First-principles data

Q: What does r2SCAN+rVV10 give for tetragonal In2SrGeN4 (space group I-42m)?
A: The formation enthalpy is -0.42 eV/atom.

Q: What does r²SCAN give for orthorhombic RhHg7Ag16Si8O32 (space group Cmm2)?
A: The formation enthalpy is -1.22 eV/atom.

Q: What does r2SCAN+rVV10 give for rhombohedral ScLiS2 (space group R-3m)?
A: The formation enthalpy is -2.04 eV/atom.

Task: estimate the r²SCAN result for hexagonal GaMgLa (space group P-62m).
Answer: formation enthalpy -0.55 eV/atom